a metal-ferroelectric-metal stack of (001)-oriented P4mm PbZr₀.₅Ti₀.₅O₃ and Ir(001) electrodes at zero bias (16 cation planes thick, ending in (Zr,Ti)O2 below and PbO above, ordered alloy, fcc Ir strained to fit the film, abrupt single-domain model, polarized toward the top interface, planes counted from the interface that the polarization points away from) was studied in r2SCAN+rVV10 (remark: not checked against measurements), where its PDOS of cation plane 7 at the Fermi level equals 9e-07 per eV per cation, its PDOS of cation plane 8 at the Fermi level equals 1e-06 per eV per cation, its PDOS of cation plane 9 at the Fermi level equals 2e-06 per eV per cation, its PDOS of cation plane 10 at the Fermi level equals 7.9e-06 per eV per cation, its PDOS of cation plane 11 at the Fermi level equals 3e-05 per eV per cation and its PDOS of cation plane 12 at the Fermi level equals 0.00011 per eV per cation.